Calculated properties

crystal & space group & case & theory & result \\
\hline
IrSi & Pnma & added Ag atom, having taken the site of one Ir, which it pushed off & r2SCAN & Ag Bader charge 0.05 e; magnetic moment on the Ag atom 0 μ_B; defect relaxation volume 23.0 Å^3; minimum Ag-Si distance 2.53 Å; minimum Ag-Ir distance 2.76 Å \\
ZrB2 & P6/mmm & Ag on B's site & r2SCAN & Ag Bader charge -1.08 e; magnetic moment on the Ag atom 0 μ_B; defect relaxation volume 16.5 Å^3; minimum Ag-B distance 2.07 Å; minimum Ag-Zr distance 2.65 Å \\